Computed values

Within PET-OMAD-S (machine-learned potential), Ti7Mo (P4/mmm) is found to have a polycrystalline shear modulus in the Voigt-Reuss-Hill approximation of 6.72 GPa, a Young's modulus E in the Hill approximation of 19.74 GPa, an elastic stiffness constant C11 of 113.0 GPa, an elastic stiffness constant C12 of 106.2 GPa, an elastic stiffness constant C13 of 104.5 GPa and an elastic stiffness constant C33 of 109.5 GPa.

LaCoGa2 (Cmcm) was studied in PET-OMat-S (machine-learned potential), where its polycrystalline shear modulus in the Voigt-Reuss-Hill approximation equals 19.38 GPa, its Young's modulus E in the Hill approximation equals 53.67 GPa, its Poisson's ratio (Voigt–Reuss–Hill average) equals 0.385, its polycrystalline P-wave velocity equals 3.830 km s⁻¹, its aggregate shear-wave velocity VS equals 1.657 km s⁻¹ and its Debye temperature from elastic constants equals 205.9 K.

CdSnSi₂O₇ (C2) was studied in MACE-MPA-0 (machine-learned potential), where its polycrystalline shear modulus in the Voigt-Reuss-Hill approximation equals 60.35 GPa, its Young's modulus E in the Hill approximation equals 159.1 GPa, its Poisson's ratio (Voigt–Reuss–Hill average) equals 0.318, its polycrystalline P-wave velocity equals 6.816 km s⁻¹, its aggregate shear-wave velocity VS equals 3.519 km s⁻¹ and its Debye temperature from elastic constants equals 507.2 K.

Within MACE-MPA-0 (machine-learned potential), La₂Ni₂O₅ (Pbam) is found to have a polycrystalline shear modulus in the Voigt-Reuss-Hill approximation of 58.46 GPa, a Young's modulus E in the Hill approximation of 151.6 GPa, a Poisson's ratio (Voigt–Reuss–Hill average) of 0.296, a polycrystalline P-wave velocity of 5.477 km s⁻¹, an aggregate shear-wave velocity VS of 2.947 km s⁻¹ and a Debye temperature from elastic constants of 416.3 K.

Within rVV10, C8H5FN2O6 (P-1) is found to have a polycrystalline shear modulus in the Voigt-Reuss-Hill approximation of 3.81 GPa, a Young's modulus E in the Hill approximation of 10.34 GPa and a Poisson's ratio (Voigt–Reuss–Hill average) of 0.356.

LaCu₂Ga₂ (P4/nmm) (on the lattice of SrCu2Ga2) was studied in MACE-MPA-0 (machine-learned potential), where its polycrystalline shear modulus in the Voigt-Reuss-Hill approximation equals 28.90 GPa, its Young's modulus E in the Hill approximation equals 75.33 GPa, its elastic stiffness constant C11 equals 108.5 GPa, its elastic stiffness constant C12 equals 25.06 GPa, its elastic stiffness constant C13 equals 54.75 GPa and its elastic stiffness constant C33 equals 89.98 GPa.

Within PET-OMat-S (machine-learned potential), Li₃VO₄ (I4/mmm) (on the lattice of Li3NbO4) is found to have a polycrystalline shear modulus in the Voigt-Reuss-Hill approximation of 65.59 GPa, a Young's modulus E in the Hill approximation of 148.7 GPa, an elastic stiffness constant C11 of 148.4 GPa, an elastic stiffness constant C12 of 59.71 GPa, an elastic stiffness constant C13 of 37.32 GPa and an elastic stiffness constant C33 of 80.03 GPa.

Within PET-OMat-S (machine-learned potential), MoRuCoAl (Pmmm) is found to have a polycrystalline shear modulus in the Voigt-Reuss-Hill approximation of 80.73 GPa, a Young's modulus E in the Hill approximation of 214.8 GPa, a Poisson's ratio (Voigt–Reuss–Hill average) of 0.330, a polycrystalline P-wave velocity of 6.084 km s⁻¹, an aggregate shear-wave velocity VS of 3.062 km s⁻¹ and a Debye temperature from elastic constants of 427.8 K.

Within PET-MAD-S 1.6 (machine-learned potential), V2Ir3Zn (P4/mmm) is found to have a polycrystalline shear modulus in the Voigt-Reuss-Hill approximation of 85.82 GPa, a Young's modulus E in the Hill approximation of 228.4 GPa, an elastic stiffness constant C11 of 348.3 GPa, an elastic stiffness constant C12 of 170.2 GPa, an elastic stiffness constant C13 of 170.5 GPa and an elastic stiffness constant C33 of 306.0 GPa.

Measurements on NbO2 (tetragonal, I41/a) find a shear modulus of 97.7 GPa (298 K, Hill average from single-crystal constants, ultrasonic pulse), a Poisson's ratio of 0.318 (298 K, Hill average from single-crystal constants, ultrasonic pulse), a longitudinal speed of sound of 7.832 km/s (296 K, Hill average from single-crystal constants, ultrasonic pulse) and a transverse speed of sound of 4.041 km/s (296 K, Hill average from single-crystal constants, ultrasonic pulse). NbO2 (C2/m) was studied in MACE-MPA-0 (machine-learned potential), where its polycrystalline shear modulus in the Voigt-Reuss-Hill approximation equals 40.31 GPa, its Young's modulus E in the Hill approximation equals 111.8 GPa, its E − E(I41/a) equals 35.49 meV per atom, its Poisson's ratio (Voigt–Reuss–Hill average) equals 0.386, its polycrystalline P-wave velocity equals 6.642 km s⁻¹ and its aggregate shear-wave velocity VS equals 2.862 km s⁻¹.

Within MACE-MPA-0 (machine-learned potential), KBa₂O₆Br (Fm-3m) is found to have a polycrystalline shear modulus in the Voigt-Reuss-Hill approximation of 36.25 GPa, a Young's modulus E in the Hill approximation of 93.15 GPa, an elastic stiffness constant C11 of 152.3 GPa, an elastic stiffness constant C12 of 32.16 GPa, an elastic stiffness constant C44 of 25.52 GPa and a Poisson's ratio (Voigt–Reuss–Hill average) of 0.285.

Within rVV10, C6H17SbN2O5 (P-1) is found to have a polycrystalline shear modulus in the Voigt-Reuss-Hill approximation of 6.28 GPa, a Young's modulus E in the Hill approximation of 16.60 GPa and a Poisson's ratio (Voigt–Reuss–Hill average) of 0.322.